Calculated properties

ordered Mg0.8Zn0.2Pd3 [P4/mmm]; r2SCAN; volume-normalised absorption cross-section of a small spherical particle in water over 400–700 nm 17 μm²/μm³; volume-normalised absorption cross-section of a small spherical particle in water over 700–1350 nm 5.2 μm²/μm³
Rb3PbCr2Cl9 [C2]; r2SCAN+U+rVV10 shifted to the HSE06 gap; calculated optical absorption onset relative to Eg 0.10 eV; direct absorption edge (α = 10 μm⁻¹) 2.86 eV; coefficient of direct absorption for 589 nm light 0.00 per μm; η_max of an ideal 0.5 μm thick solar cell (direct transitions only) 11.2 %
BaAg2In10 [Fmmm]; r2SCAN; unscreened Drude plasma energy 4.93 eV; minimum principal-axis bare plasma energy ħω_p,min 4.44 eV; lowest plasmon frequency 10.50 eV; LSPR quality factor −ε′/ε″ (λ = 633 nm) 1.0; solar absorptance of an opaque sample 21 %; visible light transmission (VLT) through a 10 nm film 15 %
Ti2FePdSb2 [I-42d]; r2SCAN; mean atomic volume 18.3 Å3/atom
Co6NiPt5 [Immm]; r2SCAN; 3d orbital population per Co atom (occupied states) 7.6; occupied Co 3d band centre relative to EF -2.77 eV; 3d orbital population per Ni atom (occupied states) 8.8; occupied Ni 3d band centre relative to EF -2.12 eV; 5d orbital population per Pt atom (occupied states) 9.0; occupied Pt 5d band centre relative to EF -3.88 eV
Na2SrMnI6 [R3]; r2SCAN+U+rVV10; mean atomic volume 37.5 Å3/atom
CsNiTc2O8 [P-1]; r2SCAN+U; Ni 3d projected DOS at the Fermi level (states/eV per Ni atom) 0.32; Tc 4d projected DOS at the Fermi level (states/eV per Tc atom) 1.06; O 2p projected DOS at the Fermi level (states/eV per O atom) 0.24
ScHf2Ru3 [P4/mmm]; r2SCAN; 3d orbital population per Sc atom (occupied states) 1.8; occupied Sc 3d band centre relative to EF -1.88 eV; 5d orbital population per Hf atom (occupied states) 2.9; occupied Hf 5d band centre relative to EF -2.59 eV; 4d orbital population per Ru atom (occupied states) 7.4; occupied Ru 4d band centre relative to EF -2.18 eV
Ni2InAl [P63/mmc]; r2SCAN; zz component of the Ni electric-field-gradient tensor in its principal axis system -1.65 ×10²¹ V/m²; electric field gradient asymmetry η at the nickel nucleus 0.00; magnitude of CQ(Ni) 6.47 MHz; max. NQR freq. (Ni) 3.23 MHz; zz component of the In electric-field-gradient tensor in its principal axis system -7.16 ×10²¹ V/m²; electric field gradient asymmetry η at the indium nucleus 0.00
ZrNi3Zn2 [P-3m1]; r2SCAN; plasma frequency 3.66 eV; r.m.s. Fermi speed 3.56 ×10⁵ m/s; ρλ 13.9 ×10⁻¹⁶ Ω m²; smallest intraband plasma frequency 2.54 eV; largest principal plasma frequency 4.11 eV; electrical resistivity times electron mean free path (ρ·λ) for transport along the best axis 11.3 ×10⁻¹⁶ Ω m²
Li3PaPu2Te6 [C2/m]; r2SCAN+rVV10; average Bader volume of Li 4.4 Å3; average Bader volume of Pa 23.4 Å3; average Bader volume of Pu 23.6 Å3; average Bader volume of Te 45.6 Å3
BaAuScTe2Se [Cmcm]; r2SCAN+rVV10; average Ba Bader charge 1.40 e; average Au Bader charge -0.29 e; average Sc Bader charge 1.74 e; average Te Bader charge -0.94 e; average Se Bader charge -0.97 e